{"formula": "amorphous phase of InGaZnO4 (270 K/ps quench)", "case": "O atom (bonded to 1 In, 2 Ga and 1 Zn; to 1 In and 2 Ga without the defect; 3.62 Å from the defect) at interstitial H (charge +1; as a hydroxyl; nearest metals Zn at 2.6 Å, Ga at 2.7 Å, In at 2.7 Å, Zn at 2.7 Å and Zn at 2.8 Å)", "xc": "DFT (r2SCAN)", "remark": "such values missed their lab check; a learned potential made the glass", "nuclear quadrupole coupling constant C_Q of ¹⁷O [MHz]": -3.52, "asymmetry ηQ of the quadrupole coupling tensor": 0.79}
{"formula": "a-In–Ga–Zn–O with cation ratio In:Ga:Zn = 2:1:1", "case": "O atom (of a hydroxyl; neighbours Zn at 1.92 Å (which has 4 O), In at 2.28 Å (6 O), In at 2.33 Å (5 O); H at 0.991 Å; 0.99 Å from the defect) at interstitial H (charge -1; as a hydroxyl; nearest metals Zn at 2.4 Å, Zn at 2.5 Å, In at 2.6 Å, In at 2.8 Å and In at 3.0 Å)", "xc": "HSE06 on r2SCAN geometries", "remark": "such values missed their lab check; a learned potential made the glass; metals trap two of the electrons, and in HSE06 such forms are almost never as stable as charge +1", "nuclear quadrupole coupling constant C_Q of ¹⁷O [MHz]": -4.15, "asymmetry ηQ of the quadrupole coupling tensor": 0.80}
{"formula": "a-In–Ga–Zn–O with cation ratio In:Ga:Zn = 1:1:2", "case": "O atom (bonded to 2 In, 1 Ga and 1 Zn; 2.39 Å from the defect) at an O vacancy holding one H (charge +1; as H on metal; the missing O was bonded to 1 In, 1 Ga and 1 Zn; nearest metals Ga at 1.6 Å, In at 2.1 Å, Zn at 2.4 Å, Zn at 3.2 Å and Zn at 3.3 Å)", "xc": "LAK on r2SCAN geometries", "remark": "such values missed their lab check; a learned potential made the glass", "nuclear quadrupole coupling constant C_Q of ¹⁷O [MHz]": -3.31}
{"formula": "amorphous In-Zn oxide (In:Zn = 1:3)", "case": "O atom (bonded to 2 In and 2 Zn; 2.84 Å from the defect) at an O vacancy holding one H (charge +1; as H on metal; the missing O was bonded to 4 Zn; nearest metals Zn at 1.7 Å, Zn at 2.0 Å, Zn at 2.4 Å, Zn at 2.6 Å and Zn at 3.4 Å)", "xc": "DFT (r2SCAN)", "remark": "such values missed their lab check; a learned potential made the glass; includes a lasting rearrangement of the glass", "nuclear quadrupole coupling constant C_Q of ¹⁷O [MHz]": -2.87, "asymmetry ηQ of the quadrupole coupling tensor": 0.25}